{"formula": "delafossite CoCuO₂", "xc": "DD-r2SCANH with spin-orbit coupling", "computed band gap [eV]": 1.97}
{"formula": "GaSiAsSe", "sg": "R3m, No. 160", "xc": "HSE06", "computed band gap [eV]": 1.39}
{"formula": "Ta₃AlS₆", "sg": "P6₃22, No. 182", "xc": "HSE06", "computed band gap [eV]": 0.20}
{"formula": "Th₃CrLu₂O₁₂", "sg": "Cm, No. 8", "xc": "HSE06", "computed band gap [eV]": 2.66}
{"formula": "SiTe2", "sg": "Ibam", "xc": "G0W0 with spin-orbit coupling", "computed band gap [eV]": 1.61}
{"formula": "AlInAg₂Te₄", "sg": "P222₁, No. 17", "xc": "HSE06", "computed band gap [eV]": 1.44}
{"formula": "MgCa₃B₈O₁₆", "sg": "P2₁, No. 4", "xc": "HSE06", "computed band gap [eV]": 7.80}
{"formula": "SrPtH4", "sg": "C2/c", "xc": "r2SCAN+rVV10", "computed band gap [eV]": 2.58}
{"formula": "IrYH₆", "sg": "P3₂21, No. 154", "xc": "HSE06", "computed band gap [eV]": 3.29}
{"formula": "MgAs₂O₄", "sg": "P4₂/mbc, No. 135", "xc": "HSE06", "computed band gap [eV]": 4.17}
{"formula": "Co₃Lu₅", "sg": "P4/ncc, No. 130", "xc": "PBEsol", "computed band gap [eV]": 0.00}
{"formula": "ScRb₃Te₃", "sg": "C2/m, No. 12", "xc": "HSE06", "computed band gap [eV]": 2.72}
{"formula": "CaTa2O4", "sg": "Pbcm", "xc": "HSE06", "computed band gap [eV]": 2.22}
{"formula": "SnCa₂", "sg": "Pnma, No. 62", "xc": "HSE06", "computed band gap [eV]": 0.39, "experiment": "band gap = 0.9 eV (298 K)"}
{"formula": "Lu2ZrO5", "sg": "Cmc21", "case": "start: r²SCAN", "xc": "GW (G₀W₀@r2SCAN)", "computed band gap [eV]": 6.54}
{"formula": "FeCrB₈", "sg": "P2₁2₁2, No. 18", "xc": "HSE06", "computed band gap [eV]": 0.00}